Simulation summary

[r2SCAN meta-GGA] CsCdSb in P4/nmm: mass density = 5.47 g cm⁻³, signed distance to the hull of all other phases (positive above) = -68 meV/atom, cohesion energy = 1.96 eV per atom, N(EF) = 0.10 per eV per atom
[DFT (PBE)] YZnPO in R-3m: mass density = 5.01 g cm⁻³, signed distance to the hull of all other phases (positive above) = -25 meV/atom, cohesion energy = 4.86 eV per atom
[r2SCAN meta-GGA] Zr6RuZn2 in P-62c: mass density = 7.15 g cm⁻³, signed distance to the hull of all other phases (positive above) = 47 meV/atom, cohesion energy = 5.08 eV per atom, N(EF) = 1.13 per eV per atom
[r²SCAN+U] Co2O(AsO4) in C2/c: mass density = 4.87 g cm⁻³
[r²SCAN+rVV10] NaInSe2 in R-3m: mass density = 5.20 g cm⁻³, cohesion energy = 3.30 eV per atom
[r²SCAN+rVV10] Rb2AgNbS4 in I-4: mass density = 3.57 g cm⁻³, cohesion energy = 4.11 eV per atom
[r2SCAN meta-GGA] V3O7 in P63/m: mass density = 2.85 g cm⁻³, signed distance to the hull of all other phases (positive above) = 33 meV/atom, cohesion energy = 5.88 eV per atom, N(EF) = 0.16 per eV per atom [experiment: V3O7 (C2/c): density 3.58 g/cm³]
[r2SCAN meta-GGA] Ba3TiO5 in I4cm: mass density = 5.62 g cm⁻³, cohesion energy = 5.95 eV per atom
[r²SCAN+rVV10] TlBeF3 in Cm, ISPIN = 1: mass density = 5.43 g cm⁻³, cohesion energy = 4.66 eV per atom
[DFT (PBE)] silver metavanadate (AgVO3) in I-4m2: mass density = 3.27 g cm⁻³, signed distance to the hull of all other phases (positive above) = 3 meV/atom, cohesion energy = 5.15 eV per atom [experiment: AgVO3 (orthorhombic): density 5200 kg/m³, or 5.2 g/cm³]
[r2SCAN meta-GGA] MgAs4 in P41212: mass density = 4.58 g cm⁻³, cohesion energy = 2.94 eV per atom [experiment: density 4.62 g/cm³]
[r²SCAN+U] FeAlO3 in R-3: mass density = 4.63 g cm⁻³, signed distance to the hull of all other phases (positive above) = 37 meV/atom
[r2SCAN meta-GGA] Ca3LaCu in Cmcm: mass density = 3.07 g cm⁻³, cohesion energy = 2.82 eV per atom
[r²SCAN+U] MnCr2O6 in P-1: mass density = 4.75 g cm⁻³
[DFT (PBE)] Na3MoO3F3 in R3: mass density = 3.22 g cm⁻³, signed distance to the hull of all other phases (positive above) = -20 meV/atom, cohesion energy = 4.68 eV per atom
[r²SCAN+rVV10] HfClF3 in Fmmm: mass density = 5.01 g cm⁻³, signed distance to the hull of all other phases (positive above) = 100 meV/atom, cohesion energy = 5.66 eV per atom
[r2SCAN meta-GGA] spinel SnGe2N4: mass density = 6.90 g cm⁻³, cohesion energy = 4.28 eV per atom
[r2SCAN meta-GGA] YPt2Si2 in P4/nmm: mass density = 10.37 g cm⁻³, signed distance to the hull of all other phases (positive above) = -63 meV/atom, cohesion energy = 6.13 eV per atom, N(EF) = 0.44 per eV per atom
[r2SCAN meta-GGA] Nd2(O2)3 in R-3c: mass density = 6.13 g cm⁻³, signed distance to the hull of all other phases (positive above) = 129 meV/atom
[optB86b-vdW] BaIrSi in P4/nmm: mass density = 7.36 g cm⁻³, N(EF) = 0.77 per eV per atom
[DFT (PBE)] MgVH4 in R-3m: mass density = 3.03 g cm⁻³, signed distance to the hull of all other phases (positive above) = 51 meV/atom, cohesion energy = 2.80 eV per atom, N(EF) = 0.21 per eV per atom
[r²SCAN+U] ScVF6 in Fm-3m: mass density = 2.83 g cm⁻³, signed distance to the hull of all other phases (positive above) = 6 meV/atom
[r2SCAN meta-GGA] LiSn in P2/m: mass density = 5.07 g cm⁻³, signed distance to the hull of all other phases (positive above) = -19 meV/atom, cohesion energy = 2.75 eV per atom, N(EF) = 0.26 per eV per atom
[r²SCAN+rVV10] aluminum arsenite (AlAsO3) in P21/c: mass density = 3.66 g cm⁻³, signed distance to the hull of all other phases (positive above) = 75 meV/atom, cohesion energy = 5.33 eV per atom
[r2SCAN meta-GGA] Ta3WC4 in Pm-3m: mass density = 14.73 g cm⁻³, signed distance to the hull of all other phases (positive above) = 123 meV/atom, cohesion energy = 8.22 eV per atom, N(EF) = 0.35 per eV per atom
[r²SCAN+rVV10] K2Be3O3S in P321: mass density = 1.84 g cm⁻³, cohesion energy = 5.03 eV per atom
[r2SCAN meta-GGA] Cs4K2Ni2O7 in C2/m: mass density = 4.25 g cm⁻³, cohesion energy = 3.47 eV per atom
[r²SCAN+rVV10] titanium trichloride (TiCl3) in C2/m: mass density = 2.70 g cm⁻³, signed distance to the hull of all other phases (positive above) = -82 meV/atom, cohesion energy = 4.20 eV per atom [experiment: TiCl3 (hexagonal): density 2.64 g/cm³ (298 K); TiCl3 (phase not stated): cohesive energy 3.93 eV per atom (heats of formation)]
[r2SCAN meta-GGA] Ba2AgTeO6 in I4/mmm: mass density = 6.87 g cm⁻³, cohesion energy = 4.50 eV per atom
[r2SCAN meta-GGA] Re2NiOs in Cmcm: mass density = 19.24 g cm⁻³, cohesion energy = 7.05 eV per atom, N(EF) = 0.53 per eV per atom
[r²SCAN+rVV10] Y3S2F2 in R-3m: mass density = 4.92 g cm⁻³, cohesion energy = 5.88 eV per atom, N(EF) = 0.531 per eV per atom
[r2SCAN meta-GGA] CsMnFe2Se4 in P2: mass density = 4.08 g cm⁻³, signed distance to the hull of all other phases (positive above) = 21 meV/atom, cohesion energy = 3.76 eV per atom